{"formula": "BiO4Tl", "sg": "P21/c", "xc": "r2SCAN, quasi-harmonic to first order", "direction-averaged linear expansion coefficient αL(300 K) computed with the r2SCAN functional [ppm/°C]": 4.3, "mean linear CTE (300–1000 K, r2SCAN) [ppm/°C]": 5.4, "r2SCAN Grüneisen parameter γ at 300 K": 0.60, "αV BT (300 K, r²SCAN) [MPa/K]": 1.42}